DFT results

Cd3ZnTe2Se2 in Cm, No. 8, P1 ordered phase, 50% dissimilar pairs | HSE | computed band gap 1.46 eV